First-principles data

Q: What does r2SCAN + harmonic transition-state theory give for F migration by the interstitial mechanism in Mo3Si in Pm-3n (under 1 bar each of HF and H2, as if the solution stayed dilute and no compound formed) (remark: not checked against measurements)?
A: The log10 of the permeability in atoms/(m s) (100 °C) is -51.5, the log10 of the permeability in atoms/(m s) (400 °C) is -20.7 and the log10 of the permeability in atoms/(m s) (800 °C) is -6.3.

Task: estimate the rev-vdW-DF2 result for the reaction W(CH3NCH2)(N(CH3)2)* → W(N(CH3)2)* + CH3NCH2* on Si-terminated tetragonal WSi2(112) (remark: this method missed its lab check; a much lower path may exist; an earlier saddle may be higher).
Answer: activation barrier from the adsorbed reactant 1.18 eV

Q: What does rev-vdW-DF2 give for an ordered monolayer of the thiol C4H10S (R-SH → RS* + H*, R = butyl, H* on a surface anion) on bare monoclinic WO3(001) (1.84 molecules per nm², 1 per cell) (remark: this kind of calculation missed its lab check; protons moved, so the layer isn't quite the equation's product)?
A: The monolayer thickness (from the uncoated surface's top atom to the molecules', not counting H) is 2.1 Å.

Q: What does rev-vdW-DF2 give for Hf_Si in NiSi(111) (Ni/Si-terminated, site depth 4.9 Å) (axes b < a < c) (remark: this method missed its lab check on pure metals)?
A: The substitution energy (Hf taken from solid Hf, Si returned to solid Si) is 0.52 eV.

Task: estimate the rev-vdW-DF2 result for OSiO adsorbed on the Al/Sc-terminated Al$_3$Sc(111) surface (remark: this method missed its lab check).
Answer: formation energy (against H2O(g), SiH4(g) and H2(g)) -3.28 eV

Task: estimate the HSE06 ΔSCF result for a Ga atom (bonded to 5 O at 1.91 to 2.12 Å; 1.0 Å into the amorphous In3GaZn2O8 from the interface) in a stack of Al$_2$O$_3$ on In$_3$GaZn$_2$O$_8$ (both amorphous) (remark: atoms' shifts narrowly missed their lab check; one small model of the interface).
Answer: core-level Ga 2p binding-energy shift (relative to the mean line inside the amorphous In3GaZn2O8) 0.39 eV

Q: What does DFT-r2SCAN give for antipolar Pbca-Hf$_{0.5}$Zr$_{0.5}$O$_2$ with 6.25% of the host cations replaced by lanthanum and 1.56% of the oxygen sites left vacant to compensate (clamped to the polar phase's (111) plane at 0% biaxial strain, in its own lowest orientation, one quasi-random Hf15Zr15La2O63 cell) (remark: not checked against measurements)?
A: The shortest edge of the pseudocubic cell is 5.058 Å, the middle edge of the pseudocubic cell is 5.120 Å and the longest edge of the pseudocubic cell is 5.284 Å.

Task: estimate the B2GP-PLYP-D3(BJ)//ωB97X-D3(BJ) result for the unimolecular gas-phase decomposition of IrH(PF$_3$) to IrH + PF$_3$ (remark: not checked against measurements; includes a large, rough spin-orbit shift).
Answer: bond dissociation energy at 0 K 2.55 eV

Q: What does transition-state theory on r2SCAN+rVV10 give for tetrakis(ethylmethylamido)hafnium adsorbed on a full inhibitor layer of 3-hexyne (bound by hexyne → C6H9* + ½ H2; 2.7 per nm²) on pristine Cu(111) (1.48 nm² cell) (remark: not checked against measurements; with estimated vibrations)?
A: The log10 of the rate constant of molecular desorption in s⁻¹ (150 °C) is 12.1.

Task: estimate the r2SCAN+rVV10 result for one He atom in hydrogenated amorphous silicon nitride (a-SiN:H, 20 at.% H, Si$_{44}$N$_{62}$H$_{26}$ supercell) (at one cell's bottleneck, in a ring of 8 Si and 8 N atoms, centred 1.79 Å from the nearest atom of the undisturbed glass, closest contact He to H 1.99 Å) (remark: the glass is a bond-switching model).
Answer: length of the hop over the barrier 2.4 Å, largest net move of an atom of the glass in the hop over the barrier 0.1 Å, barrier of that single hop from its shallower side (at coarser settings) 0.08 eV and barrier of that single hop from its deeper side (at coarser settings) 0.40 eV

Q: What does DFT-r2SCAN give for the point defect Cr$_{i}$ in α-quartz silica?
A: The Bader charge of the Cr atom (defect charge +3) is 1.91 e, the Bader charge of the Cr atom (defect charge +2) is 1.51 e, the Bader charge of the Cr atom (defect charge +1) is 0.94 e, the Bader charge of the Cr atom (defect charge 0) is 0.93 e and the Bader charge of the Cr atom (defect charge -2) is 0.96 e.

Q: What does DFT (LDA) give for wurtzite-structure Al$_{0.83}$Sc$_{0.17}$N with 12.5% anion-site occupancy by oxygen and 4.17% charge-compensating metal-site vacancies (stress-free, one quasi-random Al38Sc8N42O6 cell) (remark: not checked against measurements)?
A: The lattice constant a is 3.170 Å and the lattice constant c is 4.917 Å.

Q: What does DD-PBE0 on HSE06 geometries give for N$_{O}$–H$_{i}$ in monoclinic zirconium dioxide (charge +1, spin 1/2, on the O site with 3 Zr at a mean 2.09 Å, about C1 symmetry, nucleus: Zr with 6 O at 2.05 to 2.23 Å and 1 N at 2.37 Å, 2.37 Å from the atom with the most spin) (remark: this charge is never the stable one)?
A: The quadrupole coupling eQVzz/h of ⁹¹Zr is -37.6 MHz and the net spin on the atom (in its Voronoi cell) is 0.008 electrons.

Q: What does ωB97M-V//ωB97X-D3(BJ) give for the reaction SnCl$_3$I(g) + e⁻ → SnCl$_2$I(g) + Cl⁻(g) (remark: not checked against measurements)?
A: The thermochemical threshold energy at 0 K is -0.09 eV.

Q: What does ωB97M-V/SMD//B3LYP-D4 give for the aqueous reaction NH3 + Si(OH)3(N(SiH3)2) → Si(OH)3(NH2) + SiH3(NHSiH3) (undissociated molecules at 1 mol/L in pure water, no explicit solvent) (remark: checked against only a few measurements)?
A: The Gibbs energy of reaction at 25 °C is 4.7 kJ/mol and the electronic energy of reaction is 16.3 kJ/mol.

Task: estimate the transition-state theory on optB88-vdW//r2SCAN+rVV10 result for the reaction O-H* + Ru(acac)2(CO)2 → O-Ru(acac)(CO)2* + Hacac (Ru(acac)2(CO)2 = bis(acetylacetonato)dicarbonylruthenium) on Cu2O(100) with 5.6 bridging OH per nm² (a model of copper's native oxide) (1.43 nm² cell, gas at 10 Pa) (remark: r2SCAN+rVV10 missed its lab check on sticking probabilities; a higher saddle may lie on the way; an unconfirmed saddle; from a constrained structure, not a true saddle).
Answer: Arrhenius activation energy of the reaction from the adsorbed state (250 °C) 1.15 eV, log10 of the rate constant of the reaction from the adsorbed state in s⁻¹ (250 °C) 0.5, log10 of the reverse rate constant in s⁻¹ (250 °C) 3.8 and log10 of the reaction probability per collision (250 °C) -8.6

Q: What does r2SCAN+rVV10 give for the band of the symmetric N-H stretch of NH2 bonded to Mo (one mode per cell) at the reacting site after the step N-MoCl4* + NH3 → N-MoCl3(NH2)* + HCl (earlier: MoCl5 binds at N-H and loses Cl as HCl; one surface proton had also moved) on β-Si$_3$N$_4$(0001) surface terminated with 6.0 NH$_2$ and 6.0 NH per nm² (1.5 nm² cell) (remark: the product may have lower forms)?
A: The mean length of the stretching bonds is 1.013 Å and the Cartesian force constant between the bond's two atoms (along the bond) is 41.4 eV/Å².

Task: estimate the r2SCAN+rVV10 result for the reaction GaCH3(g) + NH2* → NH(GaH(CH3))* (insertion in a surface bond) at a surface Al atom on (0001) surface of AlN, hydrogen-terminated away from the reaction site (H on three top atoms in four, a neighbouring Al bears H, 1.00 nm² cell) (remark: not checked against measurements; the surface rearranged as it relaxed).
Answer: reaction energy (from the separated reactants to the product) -2.32 eV

Q: What does RPBE//r2SCAN+rVV10 give for the reaction F(g) → F(surface) on initially bare CoSi2(111), ending in a Si-Co-Si trilayer, after adsorbing 24.6 F per nm² (1.10 nm² cell) (remark: not checked against measurements; a rebuilt layer, which a real surface needn't reach)?
A: The mean reaction energy (from zero up to this coverage) is -4.47 eV.

Task: estimate the rev-vdW-DF2//r2SCAN+rVV10 result for the reaction GeH3* → GeH2* + H* (decomposition of an adsorbed fragment; the group's H moves to a surface Ge atom that is three or more bonds from its site, and its Ge atom bonds to a surface Ge atom that is two bonds from its site) at the two atoms of one dimer (Ge-GeH3 and Sn-H) on Ge(001)-(2×1) with no spectator adsorbates around the reaction site (2.56 nm² cell) (remark: not checked against measurements).
Answer: reaction energy (to the product, at the best site found) -0.22 eV

Task: estimate the DFT-PBEsol result for non-polar orthorhombic (Pbcn) Hf0.5Zr0.5O2 with Ti on 6.25% of the cation sites (clamped to the polar phase's (001) plane at -3% biaxial strain, in its own lowest orientation, one quasi-random Hf15Zr15Ti2O64 cell) (remark: not checked against measurements).
Answer: energy relative to the polar Pca21 film -2.6 meV per formula unit

Task: estimate the LDA on r2SCAN+rVV10 geometries result for V_O point defect at the 180° DW on (100) in o-HfO$_2$ (Pca2_1) (with the tetragonal pattern kept and the polar layers in register, charge 0, defect at (0.25, 0.25, 0.25) of the non-polar parent's cell, 4-fold O site, one defect per 51 Å² of wall) (remark: not checked against measurements).
Answer: size of its energy difference between the two domains 0.002 eV

Q: What does PBEsol ΔSCF on r2SCAN+rVV10 geometries give for a surface Si atom (bonded to 3 Si, and to Cl of the adsorbate; 0.3 Å below the adsorbate-free surface's top heavy atom; one of 2 alike) beside reacted SOCl2 (split into OS (on Si) and 2 × Cl (on Si)) on bare Si(100), with buckled dimers (p(2×2)) (coverage 0.85 per nm²) (remark: its lab check passed, but had no case like this; other products may be lower)?
A: The core-level Si 2p3/2 binding energy (from the vacuum level of the adsorbate-free surface, calibrated to one measured line) is 105.04 eV and the core-level Si 2p3/2 binding-energy shift (relative to the substrate's own line) is 0.70 eV.

Q: What does r2SCAN+rVV10 give for Pb-doped tetragonal (P42/nmc) ZrO$_2$ with Pb on 6.25% of cation sites and compensating vacancies on 3.12% of O sites (stress-free, one quasi-random Zr30Pb2O62 cell) (remark: this method missed its lab check)?
A: The mean static permittivity (at fixed strain) is 36.8, the lowest principal static permittivity (at fixed strain) is 32.1, the middle principal static permittivity (at fixed strain) is 33.3 and the highest principal static permittivity (at fixed strain) is 45.0.

Task: estimate the binary-encounter-Bethe (BEB) theory on Hartree-Fock orbitals with an ωB97M-V threshold result for gaseous InF2Cl (name: chlorodifluoroindium) (remark: not checked against measurements).
Answer: peak total electron-impact ionization cross section 7.98 Å² and electron energy at the peak of the ionization cross section 98 eV

Task: estimate the r2SCAN + harmonic transition-state theory result for regular network O atom close to the interface of amorphous SiO$_2$ on amorphous InGaZnO$_4$ (2.2 Å into the amorphous InGaZnO4 from interface 2, total charge +1, reaction: O-H → H on another O, sought towards the channel's middle) (remark: one path at one site in one model; only H's modes are counted; no tunnelling; not checked against measurements).
Answer: kinetic isotope effect on the forward rate, hydrogen over deuterium (at 125 °C) 3.6 and kinetic isotope effect on the forward rate, hydrogen over deuterium (at 400 °C) 2.3

Task: estimate the DFT-HSE06 result for an O vacancy near the interface in HfO$_2$/SiO$_2$/Si(110) (4.8 Å into the amorphous HfO2 from interface 2, the first interface of SiO2 with HfO2, at a site bonded to 3 Hf, Fermi level at the VBM of Si, against O2 molecules) (remark: one site in one model; not converged with the cell's size; a lower structure may be missing; not checked against measurements).
Answer: formation energy (charge +2) 4.29 eV

Task: estimate the DFT-r2SCAN result for Li on Al's site paired with one Al vacancy in LiAl in Fd-3m (remark: not checked against measurements; its lowest form is Li vacancy plus 2 × Li on Al's site).
Answer: migration volume 1.6 Å³, Vineyard attempt frequency 32 THz and magnitude of the saddle's imaginary frequency 3.7 THz

Task: estimate the RPBE ΔSCF on r2SCAN+rVV10 geometries result for an I atom (bonded to 2 Ni and Al of the surface; one of 3 alike) of reacted SiI4 (split into Si (on Al and Ni) and 4 × I (on Al and Ni)) on clean NiAl(110) surface (coverage 1.08 per nm²) (remark: its lab check passed, but had no case like this; other products may be lower).
Answer: core-level I 3d5/2 binding energy (from the Fermi level, calibrated to one measured line) 619.95 eV

Task: estimate the r2SCAN+rVV10 result for Hf$_{0.5}$Zr$_{0.5}$O$_2$ (polar orthorhombic Pca2₁) doped with Mg on 3.12% of the cation sublattice and charge-balanced by vacancies on 1.56% of O sites (clamped to the polar phase's (111) plane at -1% biaxial strain, in its own lowest orientation, one quasi-random Zr16Hf15MgO63 cell).
Answer: effective coordination number of Mg 5.5, mean bond length of Mg 2.094 Å, effective coordination number of Hf 6.7, mean bond length of Hf 2.122 Å, effective coordination number of Zr 6.7 and mean bond length of Zr 2.137 Å

Q: What does DFT-r2SCAN give for H at an interstitial site in amorphous InGaZnO$_4$ formed by cooling at 3 K/ps (charge -1, with H bonded to In at 1.79 Å, Ga at 2.14 Å, and 2.45 Å from the nearest O) (remark: a learned potential made the glass; this method's wavenumbers just missed their lab check)?
A: The highest harmonic wavenumber of H is 1563 cm-1 and the Bader charge of H is -0.44 e.

Task: estimate the DD-PBE0 on r2SCAN geometries result for an interstitial molybdenum impurity in amorphous hydrogenated carbon (a-C:H, 36% H) (charge 0, mean over cells) (remark: not checked against measurements; the glass is a bond-switching model; an electronic state is unsure; a lower path may be missing).
Answer: barrier to migrate 10 Å from its lowest site 4.56 eV